N3 Ta1 Th1(210) (Pm-3m); r2SCAN+rVV10 (remark: perhaps lowered by a distortion); surface formation energy 1.05 J/m²
Os1 Sb1 Th2 (P21/m); r2SCAN+rVV10; bulk elastic modulus 96 GPa